According to r²SCAN, Sc4ZrNi2Bi (I4/mcm) has a plasma frequency of 1.93 eV, a rms Fermi velocity of 1.96 ×10⁵ m/s, a resistivity times mean free path of 28.5 ×10⁻¹⁶ Ω m², a lowest plasma frequency of 1.23 eV, a highest plasma frequency of 2.20 eV and a resistivity times mean free path along best axis of 22.4 ×10⁻¹⁶ Ω m². According to r²SCAN, the Hf-Zr-Bi compound HfZrBi (P4/nmm, no. 129) has a plasma frequency of 3.89 eV, a rms Fermi velocity of 4.44 ×10⁵ m/s, a resistivity times mean free path of 16.5 ×10⁻¹⁶ Ω m², a lowest plasma frequency of 2.38 eV, a highest plasma frequency of 4.46 eV and a resistivity times mean free path along best axis of 13.2 ×10⁻¹⁶ Ω m². At the r²SCAN level, the Ni-Pt-Zn compound Ni2PtZn2 (C2/m, no. 12) shows a plasma frequency of 4.76 eV, a rms Fermi velocity of 4.08 ×10⁵ m/s, a resistivity times mean free path of 10.1 ×10⁻¹⁶ Ω m², a lowest plasma frequency of 4.55 eV, a highest plasma frequency of 5.15 eV and a resistivity times mean free path along best axis of 9.39 ×10⁻¹⁶ Ω m². At the r²SCAN level, the Y-Sc-Mg compound YSc2Mg9 (R-3m, no. 166) shows a plasma frequency of 3.83 eV, a rms Fermi velocity of 4.19 ×10⁵ m/s, a resistivity times mean free path of 15.2 ×10⁻¹⁶ Ω m², a lowest plasma frequency of 3.77 eV, a highest plasma frequency of 3.95 eV and a resistivity times mean free path along best axis of 14.7 ×10⁻¹⁶ Ω m².